DFT results

Al(CH3)2ClF on the mixed aluminum/iridium-terminated IrAl (110) surface
functional: rev-vdW-DF2
remark: some starts fell apart, so it may be short-lived
shortest adsorbate-to-substrate Al–Ir bond distance: 2.54 Å
shortest bond from adsorbate Al to surface Al: 2.84 Å
shortest adsorbate-to-substrate C–Ir bond distance: 2.24 Å
shortest adsorbate-to-substrate Cl–Al bond distance: 2.64 Å
longest aluminum-carbon bond length in the adsorbate: 2.46 Å
intra-adsorbate Al–Cl bond length: 2.23 Å